Simulation summary

## AlFeRh2 [#123]
r²SCAN results
nearest-neighbour bond length d(Rh–Al): 2.58 Å
nearest-neighbour bond length d(Rh–Fe): 2.59 Å